{"formula": "LaIrAl₂", "sg": "No. 63", "case": "(001) face, 7.3 Å thick", "xc": "DFT-r2SCAN", "DOS within ~0.2 eV of EF [states/eV per atom]": 0.593}